compound; symmetry; case; theory; remark; result
HfAu5; Cmmm; (010) surface, 12.0 Å film; DFT-r2SCAN; -; surface energy 1.0 J/m²
Zn4SiGeSe8; I-4; -; optPBE-vdW; doubtful: it includes the strain energy of another functional's geometry; formation enthalpy -0.4 eV atom⁻¹
Sr2Pd4Sn3As; #115; point defect Sn_Pd[0] (site 1 of 3), 30 atoms per supercell; DFT-r2SCAN; -; "mean outward displacement of first-shell atoms from the defect site 0.202 Å; largest atomic shift in the host crystal 0.213 Å"
Pd6CuZn2; Fmmm; (100) surface, 8.0 Å film; DFT-PBEsol; -; surface energy 1.8 J/m²
Co2AlGe; #225; point defect Al_Co[0], 32 atoms per supercell, pure elements as reference; DFT-r2SCAN; -; ΔEf 2.0 eV
BaRh2Sb; R-3m; (11-20) surface, 9.0 Å film; DFT-PBEsol; -; surface energy 1.1 J/m²
Pt2Pd5; #12; point defect V_Pd[0] (next to 6 Pd and 6 Pt), 28 atoms per supercell; DFT-r2SCAN; -; density of electronic states g(E) within roughly 0.4 eV on either side of the Fermi level 1.541 states/eV per atom
TiAuAl; P-6m2; (11-20) surface, 8.7 Å film; EAM (force field); -; surface energy 1.0 J/m²
HfCoSi2; #63; (001) face, 7.8-Å-thick slab; HSEsol; -; calculated electronic band gap 0.0 eV
K2LiBO3; #1; point defect N_O (site 3 of 3), 1 in every 18 substituted; DFT-r2SCAN; -; substitution energy 5.0 eV
RuWO5; #51; point defect V_O[0] (next to 2 O, 1 Ru and 2 W), 28 atoms per supercell, pure elements as reference; r²SCAN+rVV10; -; ΔEf 4.0 eV
BaCa3Zn4Sn4; #12; -; DFT-r2SCAN; doubtful: it includes the strain energy of another functional's geometry; BaZnSn–CaZnSn mixing energy (P63/mmc endmembers as reference) 15.54 meV/atom
Ag2CdSnS4; #31; -; DFT-PBEsol; doubtful: the gap is so narrow that the bands may be inverted; hole effective mass (harmonic mean over directions) 0.146 m_e
Rb2MgCl2Br2; #139; (100) face, 12.5-Å-thick slab; HSEsol; -; EA 1.7 eV
tetragonal SrCuO2; -; point defect Sc_Sr, 1 in every 8 substituted; BEEF-vdW; doubtful: it includes the strain energy of another functional's geometry; substitution energy -1.4 eV
scandium sesquitelluride (Sc2Te3); #15; (010) face, 12.2-Å-thick slab; DFT-PBEsol; -; surface energy 0.4 J/m²
LaIrGe; #194; (11-20) face, 8.5-Å-thick slab; DFT-r2SCAN; -; "mean NN distance 2.608 Å; extent of the slab's atomic coordinates along the surface normal 6.889 Å; min. internuclear distance 2.395 Å"
HfPdNiAl; P-6m2; (11-20) surface, 8.3 Å film; DFT-PBEsol; -; E_vac − EF 4.5 eV
Pt3GaO8; #166; point defect Ga_i[0], 24 atoms per supercell; optB88-vdW; -; density of electronic states g(E) within roughly 0.4 eV on either side of the Fermi level 0.338 states/eV per atom
WAlO4; #12; point defect Hf_Al, 1 in every 6 substituted; DFT-r2SCAN; doubtful: the cell's symmetry or starting geometry may have kept it from a lower structure; substitution energy 0.4 eV
3R-silver gallate; -; point defect Fe_Ga, 1 in every 13 substituted; DFT-HSE06; -; substitution energy 0.7 eV
rock-salt indium monoarsenide; -; point defect Re_In, 1 in every 16 substituted; DFT-r2SCAN; doubtful; density of electronic states g(E) within roughly 0.4 eV on either side of the Fermi level 0.424 states/eV per atom
Au2InSn2Sb; #160; -; MS-B86bl; -; density of electronic states g(E) within roughly 0.4 eV on either side of the Fermi level 0.399 states/eV per atom
In3Ga2As2Sb3; #119; (100) face, 6.6-Å-thick slab; SOGGA; doubtful; E_vac − EF 4.5 eV